{"compound": "zinc blende gallium arsenide", "system": "Mg interstitial, charge +2, no free-carrier scattering, 1e20 defects/cm³", "method": "r2SCAN + T-matrix and Boltzmann transport", "remark": "this method missed its lab check on dopants that give free carriers; the defect's scattering is probably a little low", "lattice thermal conductivity at 300 K (with only the defect's force-constant change, as if it had no mass) [W/(m K)]": 30.6}
{"compound": "freestanding HfO2 membrane with (112) faces and 8 cation layers, derived from the tetragonal P42/nmc polymorph", "system": "indexed on a 3.6 × 3.6 × 5.2 Å cell, 1×2 cell, bare", "method": "r2SCAN+rVV10", "remark": "not checked against measurements; it may have no barrier to the lower form; only metastable", "surface stress along the cell's 5.04 Å edge (positive if tensile) [N/m]": -4.36, "surface stress perpendicular to the cell's 5.04 Å edge (positive if tensile) [N/m]": 3.62, "magnitude of the shear surface stress along the cell's 5.04 Å edge [N/m]": 0.52}
{"compound": "free-standing ZrO2(111) (cubic P-43m parent phase, thickness of 5 cation layers)", "system": "in-plane lattice relaxed, with areas as cut, bare, held to its symmetry", "method": "r2SCAN on r2SCAN+rVV10 geometries", "remark": "not checked against measurements; keeps its phase only while its symmetry is held", "surface energy (mean of both faces) [J/m2]": 1.05, "energy relative to the bulk monoclinic (P21/c) phase [meV per cation]": 408.6, "magnitude of the difference between its faces' vacuum levels [eV]": 0.10}
{"compound": "regular Si-N bond near the interface of Si3N4 on the polar faces of GaN", "system": "1.1 Å into the amorphous Si3N4 from interface 2, the N face, (000-1), of GaN against Si3N4, total charge 0, reaction: Si-N + H2 → Si-H + H-N", "method": "RPBE + transition-state theory with a kT/h prefactor", "remark": "one path at one site in one model; the bonds that change differ from those named; not checked against measurements", "log10 of the zero-point-corrected forward rate per second (at 125 °C)": -19.9, "log10 of the zero-point-corrected forward rate per second (at 400 °C)": -6.3, "log10 of the zero-point-corrected reverse rate per second (at 125 °C)": -12.7, "log10 of the zero-point-corrected reverse rate per second (at 400 °C)": -2.0}